Simulation summary

| Crystal | Space group | System | Method | Result | measured |
|---|---|---|---|---|---|
| ordered Sr0.5Ca0.5RhGe | P4mm, tetragonal | - | r²SCAN | ΔEf -0.78 eV per atom | - |
| MoPt3 | Pmmm, orthorhombic | Ni atom occupying a Pt lattice site (NiPt) (next to 4 Mo and 8 Pt), doped with 16.7% nickel | MN15-L | mean density of states in a window of roughly ±0.4 eV centred on EF 0.808 states/eV per atom | - |
| L12 FePd3 | Pm-3m, cubic | - | GGA-PBEsol | mean density of states in a window of roughly ±0.2 eV centred on EF 0.888 states/eV per atom; spin polarization P close to the Fermi level -51.55 %; maximum local spin moment 3.324 Bohr magnetons | ordered moment = 3 μB (Cu3Au (L1_2) type, ordered, for Fe, extrapolated to 0 K, neutron diffraction and magnetization) |
| ordered BeCl1.5I0.5 | Cm, monoclinic | - | DD-r²SCANH | calculated maximum gap around the Fermi energy 8.471 eV; calculated energy separation between the highest filled and lowest empty states 8.471 eV | - |